Calculated properties

We ran r2SCAN+rVV10 on tricarbonyl(trimethylenemethane)ruthenium adsorbed on a full inhibitor layer of acetic acid (bound by AcOH + OH* → C2H3O2* + H2O; 0.7 per nm²) on methyl-terminated amorphous SiO2 with residual OH (2.8 Si-CH3 and 1.4 OH per nm²), a model of SiOCH (1.45 nm² supercell) (remark: one patch of a glass that a learned potential made; the slab may have a lower form) and found that its shortest hydrogen–silicon distance, from the molecule to the surface is 2.95 Å, its Δz of the precursor's Ru from the undisturbed layer's top heavy atom, positive above it is 1.2 Å and its total Bader charge of the adsorbed molecule is 0.00 e.
We ran r2SCAN+rVV10 on GeH4 adsorbed on adsorbate-free Si(100) with p(2×2) dimer buckling (1.18 nm² supercell) and found that its shortest hydrogen–silicon distance, from the molecule to the surface is 1.78 Å and its maximum adsorption-induced Ge–H bond stretching in the molecule is 7 %.
We ran r2SCAN+rVV10 on H2 adsorbed on amorphous Si3N4 with 4.3 NH2 and 4.3 NH per nm², carrying the product of Ru(dmbd)(CO)3 → Ru(dmbd)(CO)2* + CO (1.16 nm² supercell) (remark: one patch of a glass that a learned potential made; the slab has a lower form) and found that its shortest hydrogen–silicon distance, from the molecule to the surface is 3.06 Å and its total Bader charge of the adsorbed molecule is -0.01 e.